Q: What does r2SCANh give for MgBeSi2As4 (I-4)?
A: The ΔEf is -0.33 eV/atom.

Q: What does r2SCAN+rVV10 give for GdS2 (P2_1/c, monoclinic)?
A: The ΔEf is -2.02 eV/atom.